DFT results

## K4PtP2 [R-3m], Sr incorporated on the K sublattice (Sr_K) (6-fold site), site fraction 1/16
SG4 results
remark: doubtful: a missing or small moment may come from starting with too little spin, or none
N(E) within ~0.4 eV of E_F: 0.625 states/eV per atom

## AuCu2SiS4 [I-42m]
AM05 results
remark: doubtful: the average over energy may be far from the value at the Fermi level itself, and can even change the other way
N(E) within ~0.4 eV of E_F: 0.503 states/eV per atom

## Ti2Rh [Cmcm], neutral Ti vacancy (next to 4 Rh and 10 Ti), 36-atom cell
DFT (PBEsol) results
N(E) within ~0.4 eV of E_F: 0.956 states/eV per atom

## LaPtGaN [P4/nmm], neutral antisite Ga on the Pt sublattice (Ga_Pt), 32-atom simulation cell
hybrid DFT (HSE06) results
N(E) within ~0.4 eV of E_F: 0.255 states/eV per atom

## D022 NbAl3 [I4/mmm], As incorporated on the Al sublattice (As_Al) (site 1 of 2), site fraction 1/27
SCAN+rVV10 results
N(E) within ~0.4 eV of E_F: 0.219 states/eV per atom

## Ga3BP2Sb2 [Cm]
DFT (r2SCAN) results
N(E) within ~0.4 eV of E_F: 0.046 states/eV per atom

## La3Au8Al3 [P-1], neutral antisite Au on the Al sublattice (Au_Al) (8-fold site), 28-atom simulation cell
DFT (r2SCAN) results
N(E) within ~0.4 eV of E_F: 0.485 states/eV per atom

## BaCu2GaSe4 [I-42m], neutral antisite Ga on the Se sublattice (Ga_Se), 32-atom simulation cell
hybrid DFT (HSE06) results
N(E) within ~0.4 eV of E_F: 0.210 states/eV per atom

## BaIrPtS6 [P312]
DFT (LDA) results
N(E) within ~0.4 eV of E_F: 0.826 states/eV per atom

## Sr4Rh2Au2CN [I4/mmm]
DFT (PBEsol) results
N(E) within ~0.4 eV of E_F: 0.318 states/eV per atom
shear modulus (VRH average): 36.57 GPa
Hill Young's modulus E_H: 94.05 GPa
highest Gamma-point phonon wavenumber of the calculated cell: 875.6 cm-1
ΔE_mix vs. P4/mmm Sr2RhAuN and P4/mmm Sr2RhAuC: -26.65 meV/atom
ν_H: 0.286

## Ta3MoW4B4 [Amm2]
hybrid DFT (HSE06) results
N(E) within ~0.4 eV of E_F: 0.316 states/eV per atom

## Tl3CdBi [P21/m]
DFT (r2SCAN) results
N(E) within ~0.4 eV of E_F: 0.433 states/eV per atom

## Ta2Si3C5 [Cm]
optB88-vdW results
N(E) within ~0.4 eV of E_F: 0.370 states/eV per atom

## Ti2Pd3Te8Se2 [P3m1]
r2SCAN+SOC results
N(E) within ~0.4 eV of E_F: 0.570 states/eV per atom

## YSi2 [P6/mmm]
vdW-DF2 results
N(E) within ~0.4 eV of E_F: 0.534 states/eV per atom

## Lu3Sc3Al2N [Fmm2]
hybrid DFT (HSE06) results
N(E) within ~0.4 eV of E_F: 0.679 states/eV per atom
ΔE_mix vs. Fm-3m Sc6Al2N and Fm-3m Lu6Al2N: 10.94 meV/atom

## Tl2LiMnH6 [P-3m1]
r2SCAN+SOC results
N(E) within ~0.4 eV of E_F: 0.148 states/eV per atom
largest atomic spin magnetic moment: 2.126 Bohr magnetons
largest single-atom μ_orb (magnitude): 0.018 Bohr magnetons

## CoAu2Cu3Sn6 [P3m1], neutral Sn vacancy (V_Sn) (site 3 of 6), 36-atom simulation cell
BEEF-vdW results
N(E) within ~0.4 eV of E_F: 0.465 states/eV per atom

## CoCrAs2 [Pmn21], (100) surface, film 3.5 angstroms in thickness
hybrid DFT (HSE06) results
N(E) within ~0.4 eV of E_F: 0.254 states/eV per atom
spin polarisation near the Fermi level: 69.37 %
largest atomic spin magnetic moment: 3.266 Bohr magnetons

## Ag5InSn [P4/mmm], neutral In vacancy (V_In), 28-atom simulation cell
DFT (PBEsol) results
remark: doubtful
N(E) within ~0.4 eV of E_F: 0.365 states/eV per atom

## Hf5Ti5Ge6 [Amm2]
HISS results
N(E) within ~0.4 eV of E_F: 0.366 states/eV per atom

## alpha-MoB2 [P6/mmm], Se incorporated on the B sublattice (Se_B), site fraction 1/16
DFT (LDA) results
N(E) within ~0.4 eV of E_F: 0.511 states/eV per atom

## MnFeB2 [Amm2]
DFT (r2SCAN) results
N(E) within ~0.4 eV of E_F: 0.348 states/eV per atom
spin polarisation near the Fermi level: -14.72 %
largest atomic spin magnetic moment: 2.565 Bohr magnetons

## La4Pd2Ag5 [P-1], neutral Ag vacancy (V_Ag) (site 3 of 3), 33-atom simulation cell
DFT (r2SCAN) results
N(E) within ~0.4 eV of E_F: 0.683 states/eV per atom

## NbWIrO9 [P3], neutral H interstitial, 36-atom cell
DFT (LDA) results
N(E) within ~0.4 eV of E_F: 0.334 states/eV per atom

## Pd2NiZn [P4/mmm]
rMS-RPBEl results
N(E) within ~0.4 eV of E_F: 0.864 states/eV per atom

## ScCrO4 [I41/amd]
N12 results
N(E) within ~0.4 eV of E_F: 0.395 states/eV per atom
spin polarisation near the Fermi level: 90.66 %
largest atomic spin magnetic moment: 0.872 Bohr magnetons

## Sr2Pd3ZnSi4 [C222], Ni incorporated on the Pd sublattice (Ni_Pd) (4-fold site), site fraction 1/9
hybrid DFT (HSE06) results
N(E) within ~0.4 eV of E_F: 0.329 states/eV per atom

## ordered Sn0.0625Ge0.9375 [P-42m], In incorporated on the Ge sublattice (In_Ge) (site 1 of 6), dopant: In, 6.67%
DFT (LDA) results
N(E) within ~0.4 eV of E_F: 0.160 states/eV per atom

## ScTaCr4 [F-43m]
r2SCAN+SOC results
N(E) within ~0.4 eV of E_F: 0.601 states/eV per atom

## Co3In2O8 [C2/m]
DFT (PBEsol) results
N(E) within ~0.4 eV of E_F: 0.617 states/eV per atom
spin polarisation near the Fermi level: -32.37 %
shear modulus (VRH average): 69.24 GPa
Hill Young's modulus E_H: 185.3 GPa
largest atomic spin magnetic moment: 0.341 Bohr magnetons
ν_H: 0.339

## B20 PtAl [P213]
HSE03 results
N(E) within ~0.4 eV of E_F: 0.199 states/eV per atom